hexagonal LaCl₃, (0001) surface, 6.6-Å-thick slab / r²SCAN / ionization energy 7.2 eV
rock-salt LuN, (001) surface, 9.4-Å-thick slab / TPSS / ionization energy 3.2 eV
2H-WTe₂, nanosheet, 4-layer slab / LDA / ionization energy 4.8 eV
TaIrS4 (Pmn21), sheet, 1 layer / PBE+D3(BJ) / ionization energy 5.8 eV